Calculated properties

| compound | symmetry | method | remark | result | observed |
|---|---|---|---|---|---|
| Hf4Ru5Li | P4/mmm | MACE-MPA-0 (machine-learned potential) | - | stiffness matrix element C44 60.40 GPa; Poisson's ratio (Voigt–Reuss–Hill average) 0.285; polycrystalline longitudinal sound velocity 4.601 km s⁻¹; polycrystalline shear wave velocity 2.523 km s⁻¹; Θ<sub>D</sub> (elastic) 330.6 K | - |
| Mo<sub>4</sub>Ta<sub>3</sub>Nb<sub>2</sub> | P-3m1 | MACE-MPA-0 (machine-learned potential) | - | stiffness matrix element C44 109.6 GPa; Poisson's ratio (Voigt–Reuss–Hill average) 0.363; polycrystalline longitudinal sound velocity 5.448 km s⁻¹; polycrystalline shear wave velocity 2.525 km s⁻¹; Θ<sub>D</sub> (elastic) 329.5 K | - |
| ZrVNi2Si4 | P4mm | PET-OMat-S (machine-learned potential) | - | stiffness matrix element C44 116.6 GPa; Poisson's ratio (Voigt–Reuss–Hill average) 0.250; polycrystalline longitudinal sound velocity 6.846 km s⁻¹; polycrystalline shear wave velocity 3.952 km s⁻¹; Θ<sub>D</sub> (elastic) 544.2 K | - |
| Mo<sub>2</sub>Co<sub>4</sub>VTa | P-4m2 | PET-OMat-S (machine-learned potential) | - | stiffness matrix element C44 91.17 GPa; Poisson's ratio (Voigt–Reuss–Hill average) 0.375; polycrystalline longitudinal sound velocity 5.053 km s⁻¹; polycrystalline shear wave velocity 2.260 km s⁻¹; Θ<sub>D</sub> (elastic) 322.4 K | - |
| Hg5Se4Te | P3m1 | Stillinger-Weber (force field) | - | stiffness matrix element C44 15.93 GPa; Poisson's ratio (Voigt–Reuss–Hill average) 0.343; polycrystalline longitudinal sound velocity 2.946 km s⁻¹; polycrystalline shear wave velocity 1.441 km s⁻¹; Θ<sub>D</sub> (elastic) 156.5 K | - |
| L12 Pt<sub>3</sub>V | - | hybrid DFT (HSE06) | - | stiffness matrix element C44 135.2 GPa; largest atomic spin magnetic moment 1.941 μ_B; Poisson's ratio (Voigt–Reuss–Hill average) 0.306; polycrystalline longitudinal sound velocity 4.635 km s⁻¹; polycrystalline shear wave velocity 2.450 km s⁻¹; Θ<sub>D</sub> (elastic) 331.7 K | Pt3V (phase not stated): ordered moment 1 μB (for V, 1.7 K, atomically ordered) |
| MnPdRhFe | I-4m2 | PET-OMat-S (machine-learned potential) | doubtful: it relaxed to a cell whose proportions differ from the given one's by over 8% | stiffness matrix element C44 90.07 GPa; Poisson's ratio (Voigt–Reuss–Hill average) 0.363; polycrystalline longitudinal sound velocity 4.644 km s⁻¹; polycrystalline shear wave velocity 2.151 km s⁻¹; Θ<sub>D</sub> (elastic) 297.4 K | - |
| Li3AgY4Se8 | P-3m1 | PET-OMAD-S (machine-learned potential) | - | stiffness matrix element C44 17.62 GPa; Poisson's ratio (Voigt–Reuss–Hill average) 0.267; polycrystalline longitudinal sound velocity 3.913 km s⁻¹; polycrystalline shear wave velocity 2.206 km s⁻¹; Θ<sub>D</sub> (elastic) 258.3 K | - |